rock-salt strontium monoselenide (Fm-3m), -3.6% equibiaxial strain in (001), other strain components zero by DFT (r2SCAN) -> mean NN distance 3.026 Å, d_min(Se–first shell) 3.026 Å, maximum distance from Se to its first-shell neighbors 3.139 Å
RhPd₃ (I4/mmm), using the RhCu₃ cell parameters by DFT (r2SCAN) -> mean NN distance 2.569 Å, average Pd-site bond length (12 nearest neighbors) 2.581 Å
Ba₂CdCaSe₄ (P2/m), using the Ba₂SrCaSe₄ cell parameters by DFT (r2SCAN) -> mean NN distance 3.119 Å, average Cd-site bond length (6 nearest neighbors) 3.048 Å
Zr2Pt2GeSn (R3m), on the lattice of Ti2Pt2GeSn by DFT (r2SCAN) -> mean NN distance 2.593 Å, mean distance between the Zr site and its first-shell neighbors 2.803 Å
ordered BaSe₀.₂₅Te₀.₇₅ (Cmmm), using the Pb₄SeTe₃ cell parameters by DFT (PBEsol) -> mean NN distance 3.144 Å, average Ba-site bond length (6 nearest neighbors) 3.181 Å
Sc2SeTe2 (R-3m), +0.75% shear strain between [1-100] and [11-20] by r2SCAN+rVV10 -> mean NN distance 2.823 Å, d_min(Sc–first shell) 2.815 Å, maximum distance from Sc to its first-shell neighbors 2.874 Å
Y₃ScO₆ (R-3), uniaxial [11-20] strain of +2%, laterally clamped by DFT (r2SCAN) -> mean NN distance 2.163 Å, d_min(Sc–first shell) 2.112 Å, maximum distance from Sc to its first-shell neighbors 2.168 Å
TiRuNiAl (F-43m), using the TiRuRhAl cell parameters by DFT (r2SCAN) -> mean NN distance 2.620 Å, average Ni-site bond length (8 nearest neighbors) 2.620 Å